With DD-r2SCAN, we obtain for a Fe substitutional on Ge in rutile GeO2 [No. 136] (overall spin moment 4 μB when the defect charge is 0, 5 μB when it is -1, metastable arrangement when it is 0) (remark: from an extrapolated curve; such barriers missed their lab check, and real ones can be far lower) a classical capture barrier from the configuration-coordinate curves (hole capture at charge -1) of 0.03 eV. With PBEsol on HSE06 geometries, we obtain for the complex formed by a Fe substitutional on Ga and an In substitutional on Ga in beta-Ga2O3 (charge 0, spin 5/2, on the Ga site with 6 O at a mean 2.00 Å and the Ga site with 6 O at a mean 2.00 Å, about C1 symmetry, nucleus: O with 1 Ga at 1.82 Å, 1 Fe at 1.94 Å and 1 In at 2.10 Å, 1.94 Å from the atom with the most spin) an isotropic ¹⁷O hyperfine coupling a of -14.2 MHz, an axial ¹⁷O hyperfine coupling b (A∥ = a + 2b) of -1.88 MHz, a quadrupole coupling eQVzz/h of ¹⁷O of 3.61 MHz and a net spin on the atom (in its Voronoi cell) of 0.182 electrons. Calculations on an isolated slab with 6 metal-atom layers built from bulk ferroelectric Pca21 HfO2 in the (111) orientation (polar axis c, with 1 × (OH⁻ added on the positive face and H⁺ added on the negative face), doped with 1 La for Hf and 1 interstitial H per 45 Å² cell, dopants in the outermost cation layer at the polarization's positive face) with LDA on r2SCAN+rVV10 geometries (remark: the same calculation in r2SCAN+rVV10 missed its lab check; includes a lasting rearrangement of the host) yield a segregation energy from the film's middle (negative if favorable) of -2.740 eV per La. With r2SCAN+rVV10, we obtain for a C atom (bonded to N and 3 C; one of 2 alike) of intact adsorbed SiH2(NHtBu)2 on hydroxylated monoclinic ZrO2(-111), with 4.5 bridging OH per nm² (coverage 0.75 per nm²) (remark: a bond of the surface opens) a bond length C-N of 1.49 Å, a bond length C-C of 1.53 Å and a height above the adsorbate-free surface's top heavy atom of 2.6 Å.